Simulation summary

## 4H-silicon carbide, cobalt interstitial migration, path: the lowest for long-range travel within one plane, charge +1
r²SCAN results
remark: the supercell may bias an open shell's anisotropy; it may have changed its form; not checked against measurements
migration energy at -2% biaxial strain in the (001) plane: 1.940 eV

## baddeleyite (zirconia), magnesium interstitial migration, path: the lowest for long-range travel, charge +2
r²SCAN results
remark: a rival form or path lies close; it may have changed its form; not checked against measurements
migration energy at -2% biaxial strain in the (001) plane: 2.451 eV
migration energy at +2% biaxial strain in the (001) plane: 2.327 eV

## hafnium oxide (Pca2_1, #29), molybdenum interstitial migration, path: the lowest for long-range travel along one line, charge +2
r²SCAN results
remark: a change of spin could lower the barrier; a rival form or path lies close; it may have changed its form; not checked against measurements
migration energy at -2% biaxial strain in the (001) plane: 2.844 eV
migration energy at +2% biaxial strain in the (001) plane: 3.336 eV

## wurtzite AlN (P63mc), Ga migration by the interstitial mechanism, path: the lowest for long-range travel within one plane, charge +3
r²SCAN results
remark: a rival form or path lies close; it may have changed its form; not checked against measurements
migration energy at -2% biaxial strain in the (001) plane: 1.435 eV

## IGZO (P2/m, #10), iron interstitial migration, with its cations ordered, path: the lowest for long-range travel along one line, charge +3
r²SCAN results
remark: the supercell may bias an open shell's anisotropy; it may have changed its form; not checked against measurements
migration energy at -2% biaxial strain in the (001) plane: 1.145 eV

## β-Ga2O3 (C2/m), Mg migration by the vacancy mechanism, path: the lowest for long-range travel along one line, on Ga's site, paired with a vacancy of Ga, charge -4
r²SCAN results
remark: the pair may not be bound; a rival form or path lies close; it may have changed its form; not checked against measurements
migration energy at -2% biaxial strain in the (001) plane: 1.933 eV

## α-alumina, gallium interstitial migration, path: the lowest for long-range travel, charge +1
r²SCAN results
remark: a rival form or path lies close; it may have changed its form; not checked against measurements
migration energy at -2% biaxial strain in the (001) plane: 1.987 eV
minimum hopping barrier among orientations at ε = +1% under uniaxial stress σ ∥ [100]: 1.785 eV

## ordered Hf0.5Zr0.5O2 (Pc, #7), magnesium interstitial migration, an ordered alloy, path: the lowest for long-range travel along one line, charge +2
r²SCAN results
remark: a rival form or path lies close; it may have changed its form; not checked against measurements
migration energy at -2% biaxial strain in the (001) plane: 2.343 eV